Simulation summary

| compound | space group | case | theory | result |
|---|---|---|---|---|
| CuInSbO4 | Imma | - | r²SCAN+D4 | formation energy -1.16 eV per atom |
| PrAlH6 | R-3m, rhombohedral | - | GGA-PBEsol | net spin moment 0.25 μB/atom |
| LaTaN2O | Fmmm, orthorhombic | -0.75% biaxial strain in the (001) plane | r²SCAN | hole effective mass (harmonic mean over directions) 0.316 m0; E_strain 2.166 meV/atom; mean biaxial stress (tension positive) -3.293 GPa |
| Li3AgI4 | Amm2 | - | r²SCAN+SOC | average electron effective mass 0.30 m0 |